Calculated properties

When 1-octanethiol adsorbed on amorphous HfO2 with 6.7 OH per 100 Å² of surface (2.39 nm² cell) is calculated with ωB97M-V//r2SCAN+rVV10 (remark: not checked against measurements; one patch of a glass that a learned potential made), the adsorption energy for molecular (undissociated) adsorption, negative if favorable is -1.65 eV. When the reaction Ru(chd)(CO)3 → Ru(chd)(CO)2* + CO* (Ru(chd)(CO)3 = tricarbonyl(1,3-cyclohexadiene)ruthenium) at a full inhibitor layer of butanethiol (bound by BuSH → C4H9S* + ½ H2; 6.1 per nm²) on bare Cu(111) (1.48 nm² cell, gas at 10 Pa) is calculated with transition-state theory on rev-vdW-DF2//r2SCAN+rVV10 (remark: not checked against measurements; a surface atom is drawn up, over an unknown barrier; from a constrained structure, not a true saddle; the final products' energy is unknown; with estimated vibrations), the log10 of the net rate per site in s⁻¹ at 150 °C, ignoring competing reactions is -52.9, the log10 of the net rate per site in s⁻¹ at 250 °C, ignoring competing reactions is -43.1 and the log10 of the net rate per site in s⁻¹ at 350 °C, ignoring competing reactions is -36.5. When MoCl5 adsorbed on a full inhibitor layer of 1-octanethiol (bound by OctSH → C8H17S* + ½ H2; 5.6 per nm²), less one molecule per cell, on bare TiN(100) (1.78 nm² cell) is calculated with r2SCAN+rVV10 (remark: not checked against measurements; the adsorbed precursor is ionized, so this holds only at about one per cell; the reference layer relaxed to a lower form), the adsorption energy for molecular (undissociated) adsorption, negative if favorable is -0.99 eV. When the reaction O-H* + Ru(tmm)(CO)3 → O-Ru(CO)3(tmm·H)* (Ru(tmm)(CO)3 = tricarbonyl(trimethylenemethane)ruthenium) at a full inhibitor layer of phenylphosphonic acid (bound by PhPO3H2 + OH* → PC6H6O3* + H2O; 3.4 per nm²), less one molecule per cell, on amorphous SiO2 with 4.1 OH per 100 Å² of surface (1.45 nm² cell, gas at 10 Pa) is calculated with transition-state theory on ωB97M-V//r2SCAN+rVV10 (remark: not checked against measurements; one patch of a glass that a learned potential made; the product can fall back, so it assumes a further step that takes 1 s; the slab has a lower form; with estimated vibrations), the log10 of the net rate per site in s⁻¹ at 150 °C, ignoring competing reactions is -11.7, the log10 of the net rate per site in s⁻¹ at 250 °C, ignoring competing reactions is -12.2 and the log10 of the net rate per site in s⁻¹ at 350 °C, ignoring competing reactions is -12.5. When MoF6 adsorbed on a full inhibitor layer of butanal (bound by butanal → C4H7O* + ½ H2; 4.0 per nm²), less one molecule per cell, on pristine W(110) (1.48 nm² cell) is calculated with optB88-vdW//r2SCAN+rVV10 (remark: not checked against measurements), the adsorption energy for molecular (undissociated) adsorption, negative if favorable is -2.89 eV. We ran transition-state theory on rev-vdW-DF2//r2SCAN+rVV10 on the reaction TiCl4 → TiCl4* (between the inhibitors) at a full inhibitor layer of bis(dimethylamino)dimethylsilane (bound by SiMe2(NMe2)2 → SiC6H17N2* + ½ H2; 1.9 per nm²) on pristine Ru(0001) (1.57 nm² cell, gas at 10 Pa) (remark: not checked against measurements; from a constrained structure, not a true saddle; other bonds change too; the adsorbed precursor is ionized, so this holds only at about one per cell; the inhibitors move aside, over an unknown barrier; the top may be a constrained point on the way into the layer; with estimated vibrations) and found that its log10 of the net rate per site in s⁻¹ at 250 °C, ignoring competing reactions is 3.1. We ran transition-state theory on HSE06-D3(BJ)//r2SCAN+rVV10 on HfCl4 adsorbed on a full inhibitor layer of octylphosphonic acid (bound by OctPO3H2 + NH2* → PC8H18O3* + NH3; 4.3 per nm²) on amorphous Si3N4 with 4.3 NH2 and 4.3 NH per nm² (1.16 nm² cell) (remark: not checked against measurements; one patch of a glass that a learned potential made; the slab has a lower form; with estimated vibrations) and found that its log10 of the rate coefficient for molecular desorption in s⁻¹ at 150 °C is 12.0 and its log10 of the rate coefficient for molecular desorption in s⁻¹ at 250 °C is 12.9.